Task: estimate the rev-vdW-DF2 result for W9Ge6Si10Sb2 [#8] (intermediate pair configuration) (remark: doubtful: it includes the strain energy of another functional's geometry).
Answer: interaction energy of the pair (negative for attraction) -0.196 eV

Task: estimate the r²SCAN result for Hf4S5ClSe2 [#156] (large pair separation) (remark: doubtful: it includes the strain energy of another functional's geometry).
Answer: interaction energy of the pair (negative for attraction) -0.008 eV

Q: What does vdW-DF-cx give for HfNb8N9 [C2] (middle pair) (remark: doubtful: it includes the strain energy of another functional's geometry)?
A: The interaction energy of the pair (negative for attraction) is 0.060 eV.

Q: What does GGA-PBE give for AlPb5S2Se2Te2 [Cm] (far pair) (remark: doubtful: it includes the strain energy of another functional's geometry)?
A: The interaction energy of the pair (negative for attraction) is 0.202 eV.

Task: estimate the PW91 result for In2Ga2Al2Sb5As [#8] (two dopants in close proximity) (remark: doubtful: it includes the strain energy of another functional's geometry).
Answer: interaction energy of the pair (negative for attraction) -0.224 eV

Task: estimate the r²SCAN result for Si7P [#38] (intermediate pair configuration) (remark: doubtful: it includes the strain energy of another functional's geometry).
Answer: interaction energy of the pair (negative for attraction) 0.086 eV

Q: What does AM05 give for ZnFe7 [#123] (intermediate pair configuration) (remark: doubtful: it includes the strain energy of another functional's geometry)?
A: The interaction energy of the pair (negative for attraction) is -0.085 eV.

Q: What does r²SCAN give for ordered BSi6.5Sn7.5 [#8] (two dopants in close proximity) (remark: doubtful)?
A: The interaction energy of the pair (negative for attraction) is 0.269 eV.

Task: estimate the PET-OMAD-S+D3(BJ) (machine-learned potential) result for Al7SnTe2Se2S4 [#8] (large pair separation).
Answer: interaction energy of the pair (negative for attraction) 0.541 eV

Q: What does LDA give for Ge11AsSi4 [#8] (intermediate pair configuration) (remark: doubtful: it includes the strain energy of another functional's geometry)?
A: The interaction energy of the pair (negative for attraction) is 0.061 eV.

Q: What does PET-OMat-S (machine-learned potential) give for Si6CN7 [#1] (intermediate pair configuration)?
A: The interaction energy of the pair (negative for attraction) is -0.129 eV.

Task: estimate the GGA-PBE result for Na8CdSb3 [#8] (intermediate pair configuration) (remark: doubtful: it includes the strain energy of another functional's geometry).
Answer: interaction energy of the pair (negative for attraction) -0.272 eV

Q: What does GGA-PBEsol give for Mg3Ni18Pt2B6 [#8] (large pair separation)?
A: The interaction energy of the pair (negative for attraction) is 0.084 eV.

Task: estimate the LDA result for Mo9B5P [#38] (intermediate pair configuration) (remark: doubtful: it includes the strain energy of another functional's geometry).
Answer: interaction energy of the pair (negative for attraction) -0.203 eV

Q: What does PET-MAD-S 1.6 (machine-learned potential) give for Sr8GaHg7 [#139] (two dopants in close proximity)?
A: The interaction energy of the pair (negative for attraction) is 0.037 eV.

Q: What does SevenNet-0 (machine-learned potential) give for Li4Pt4ZnGa7 [#227] (large pair separation)?
A: The interaction energy of the pair (negative for attraction) is 0.035 eV.